DFT results

At the r²SCAN level, NiPt(CN)6 (Fm-3m, cubic) shows a largest atom-resolved magnetic moment of 1.69 μ_B, a magnetisation μ0M of 0.00 T and a lowest energy among non-FM spin configurations, referenced to FM of -2 meV per magnetic atom.

At the r²SCAN level, Cu10Mn2S7 (Cc, monoclinic) shows a largest atom-resolved magnetic moment of 4.11 μ_B, a magnetisation μ0M of 0.00 T and a lowest energy among non-FM spin configurations, referenced to FM of -141 meV per magnetic atom.

According to r²SCAN, NiWN2 (P63/mmc, hexagonal) has a largest atom-resolved magnetic moment of 1.37 μ_B, a magnetisation μ0M of 0.00 T, an abs((N_↑ − N_↓)/(N_↑ + N_↓)) at EF of 0.00 % and a lowest energy among non-FM spin configurations, referenced to FM of -93 meV per magnetic atom.

At the r²SCAN+U level, ZnMn3O4 (I-42m) shows a largest atom-resolved magnetic moment of 3.99 μ_B, a magnetisation μ0M of 0.00 T and a lowest energy among non-FM spin configurations, referenced to FM of -129 meV per magnetic atom.

At the r²SCAN level, AcVO3 (Pm-3m) shows a largest atom-resolved magnetic moment of 1.37 μ_B, a magnetisation μ0M of 0.00 T, an abs((N_↑ − N_↓)/(N_↑ + N_↓)) at EF of 0.00 % and a lowest energy among non-FM spin configurations, referenced to FM of -85 meV per magnetic atom.

According to r²SCAN+U, BaNi7Co6O18 (P-1, triclinic) has a largest atom-resolved magnetic moment of 1.67 μ_B, a magnetisation μ0M of 0.00 T and a lowest energy among non-FM spin configurations, referenced to FM of -31.6 meV per magnetic atom.

According to r²SCAN, Fe7GaAl4 (P-3m1) has a largest atom-resolved magnetic moment of 2.63 μ_B, a magnetisation μ0M of 1.29 T, an abs((N_↑ − N_↓)/(N_↑ + N_↓)) at EF of 52 % and a lowest energy among non-FM spin configurations, referenced to FM of 23 meV per magnetic atom.

At the r²SCAN level, GdFe3Al2 (P6/mmm, hexagonal) shows a largest atom-resolved magnetic moment of 7.42 μ_B, a magnetisation μ0M of 0.18 T, an abs((N_↑ − N_↓)/(N_↑ + N_↓)) at EF of 41 % and a lowest energy among non-FM spin configurations, referenced to FM of -122 meV per magnetic atom.

At the r²SCAN level, ScTiCu3 (I4mm) shows a largest atom-resolved magnetic moment of 0.61 μ_B, a magnetisation μ0M of 0.17 T, an abs((N_↑ − N_↓)/(N_↑ + N_↓)) at EF of 2 % and a lowest energy among non-FM spin configurations, referenced to FM of 5 meV per magnetic atom.

At the r²SCAN level, V2Mn5Co2Al3 (I-4m2) shows a largest atom-resolved magnetic moment of 3.45 μ_B, a magnetisation μ0M of 0.08 T and an abs((N_↑ − N_↓)/(N_↑ + N_↓)) at EF of 60 %.

According to r²SCAN+U, Mg3FeO4 (Pm-3m, cubic) has a largest atom-resolved magnetic moment of 3.41 μ_B, a magnetisation μ0M of 0.00 T and a lowest energy among non-FM spin configurations, referenced to FM of -87 meV per magnetic atom.

According to r²SCAN, BaNb3VO6 (P4mm) (remark: the magnetic order is undecided) has a largest atom-resolved magnetic moment of 1.36 μ_B, a magnetisation μ0M of 0.00 T, an abs((N_↑ − N_↓)/(N_↑ + N_↓)) at EF of 0.00 % and a lowest energy among non-FM spin configurations, referenced to FM of -1.5 meV per magnetic atom.